O vacancy with added 2 F near the interface of SiO2 on Si0.75Ge0.25(001) strained to Si, 0.4 Å into the amorphous SiO2 from interface 1; HSE06 (remark: one site in one model; not checked against measurements); passivation reaction energy Er (products minus reactants) using F2 molecules as the reference, with the Fermi level halfway between the Si0.75Ge0.25 band edges -8.29 eV; passivation reaction energy (negative if exothermic) from 2 HF, releasing H2 (Fermi level at mid-gap of Si0.75Ge0.25) -2.48 eV